First-principles data

formula  system  method  remark  mean nearest-neighbor distance of Sb [Å]  shortest nearest-neighbor distance of Sb [Å]  longest nearest-neighbor distance of Sb [Å]  displacement of Sb from the lattice site [Å]  mean nearest-neighbor distance of the replaced atom in the undoped host [Å]
R3m InGaZnO4 with Sb substituted for 4% of the In atoms (4.9×10²⁰ cm⁻³)  crystal with Ga and Zn in separate layers, periodic array of neutral dopants, at the undoped r2SCAN lattice, site symmetry 3m  DFT (r2SCAN)  not checked against measurements  2.249  2.207  2.291  0.12  2.188